We ran r2SCAN on the (010) surface of Pb4SnSe2Te3 (space group Cm) (8.9 Å film) and found that its electron affinity (EA) is 3.65 eV.

We ran r²SCAN+rVV10 on a neutral oxygen interstitial defect (O_{i}) in Ca2MgZnBi4 (space group I-4m2, #119) (32-atom cell, from the pure elements) and found that its energy of formation is -3.01 eV.